Simulation summary

Compound & Symmetry & Method & Result \\
\hline
CaVSi4O11 & Pna21 & r2SCAN+U & B$_{0}$ 43 GPa \\
RhCoBi$_{2}$O$_{6}$ & P2$_{1}$/c, monoclinic & DFT-HSE06 & calculated minimum direct band gap 0.56 eV \\
ordered V$_{2}$W$_{0.5}$Mo$_{0.5}$ & F-43m, cubic & DFT-r2SCAN & B$_{0}$ 237 GPa \\
Bi2TeS5 & Cmcm & DFT-r2SCAN & r2SCAN gap without SOC 0.44 eV \\
CuNi$_{2}$Co$_{2}$ & P-3m1, trigonal & DFT-r2SCAN & NN Co–Co separation 2.43 Å; shortest Co–Ni distance 2.46 Å; NN Cu–Cu separation 2.48 Å \\
MnBPO & Pmc2$_{1}$, orthorhombic & DFT-HSE06 & calculated minimum direct band gap 1.09 eV \\
Zr2RuSi2 & C2/m & DFT-r2SCAN & worst-axis ρ$_{0λ}$ 33.1 ×10⁻¹⁶ Ω m² \\
PbAc$_{2}$At$_{2}$ & R-3m, rhombohedral & r2SCAN+rVV10 & energy offset between the first and second valence bands 0.00 eV \\
NiZrHfAs & P2$_{1}$/m, monoclinic & DFT-r2SCAN & EFG V$_{zz}$ (As) 1.87 ×10²¹ V/m²; EFG asymmetry (As) 0.65; modulus of the arsenic nuclear quadrupole coupling e²Qq/h 14.1 MHz; As NQR frequency ν$_{NQR}$ (highest line) 7.51 MHz \\
Sn$_{3}$ZnY$_{3}$ & C2/m, monoclinic & DFT-r2SCAN & calculated band gap including spin-orbit coupling 0.00 eV \\
Sn$_{2}$In & I4/mmm, tetragonal & DFT-r2SCAN & L* (CIELAB colour) 95; a* (CIELAB colour) -1; b* coordinate in CIELAB colour space 0.00; chroma C* 1 \\
Ga$_{8}$Zn$_{2}$Ag & P-1, triclinic & DFT-r2SCAN & shortest Zn–Ga distance 2.61 Å; NN Ga–Ga separation 2.69 Å; shortest Ag–Ga distance 2.71 Å \\
Ca3Pd2Au & Cmmm & DFT-r2SCAN & C11 94.5 GPa; C12 40.7 GPa; C13 42.1 GPa; C22 95.7 GPa; C23 41.3 GPa; C33 97.3 GPa \\
Ca4In5Sn2 & P2/m & DFT-r2SCAN & width of the photon-energy range with hyperbolic dispersion 0.00 eV; average interband contribution to Im(ε) in the 800–2500 nm range 41 \\
BaZr$_{4}$As$_{6}$O$_{24}$ & R-3, rhombohedral & r2SCAN with spin–orbit coupling & spin splitting of the valence band 0.00 meV; valence-band linear Rashba/Dresselhaus spin-splitting coefficient 0.00 eV Å; spin splitting of the conduction band 0.00 meV; spin-splitting parameter α of the conduction band 0.00 eV Å \\
Pt$_{2}$Ru$_{2}$La$_{5}$ & Cmce, orthorhombic & DFT-r2SCAN & Bader partial charge averaged over La sites 1.27 e; Bader partial charge averaged over Ru sites -1.54 e; Bader partial charge averaged over Pt sites -1.62 e \\
UNiBa$_{2}$S$_{5}$ & Cmc2$_{1}$, orthorhombic & r2SCAN+rVV10 & Bader partial charge averaged over Ba sites 1.48 e; Bader partial charge averaged over Ni sites 0.69 e; Bader partial charge averaged over U sites 2.09 e; Bader partial charge averaged over S sites -1.15 e \\
V$_{2}$O$_{3}$F$_{3}$ & P1, triclinic & r2SCAN+U & avg. Bader vol. (V) 6.8 Å³; avg. Bader vol. (O) 14.8 Å³; avg. Bader vol. (F) 13.5 Å³ \\
VCr$_{2}$AlS$_{6}$ & R3, rhombohedral & DFT-r2SCAN & Al 3p electron count per atom (filled states) 1.7; Cr 3d electron count per atom (filled states) 4.7; mean energy of the filled chromium 3d states measured from the valence band edge -2.45 eV; V 3d electron count per atom (filled states) 3.6; mean energy of the filled vanadium 3d states measured from the valence band edge -1.90 eV; S 3p electron count per atom (filled states) 4.7 \\
Al$_{4}$Au$_{3}$Sr$_{2}$Ge & P-4m2, tetragonal & DFT-r2SCAN & worst-axis ρ$_{0λ}$ 36.5 ×10⁻¹⁶ Ω m² \\
RbK3Na2Cl6 & C2/m & r2SCAN+rVV10 & volume per atom 28.3 Å3/atom \\
KLiBiCl5 & C2/c & r2SCAN+rVV10 & avg. Bader vol. (K) 22.5 Å³; avg. Bader vol. (Li) 3.7 Å³; avg. Bader vol. (Bi) 20.2 Å³; avg. Bader vol. (Cl) 36.0 Å³ \\
SnAgSeS & P4mm, tetragonal & r2SCAN+rVV10 & L* (CIELAB colour) 52; a* (CIELAB colour) 10; b* coordinate in CIELAB colour space -17; chroma C* 20 \\
AmSe$_{2}$Br$_{2}$ & C2/m, monoclinic & r2SCAN+rVV10 & DOS at E$_{F}$ with SOC 0.73 per eV per atom \\